Computed values

Compound	Symmetry	Case	Functional	Result
monoclinic ordered In0.5Ga0.5P0.625As0.375	Cm	+0.8% uniaxial strain along [010]	PBE+D3(BJ)	volume per atom 24 Å³ per atom
orthorhombic LiC	Immm	-2% biaxial strain in the (001) plane	MACE-MPA-0 (machine-learned potential)	lowest zone-center optical phonon frequency (negative if imaginary) 247.7 cm^-1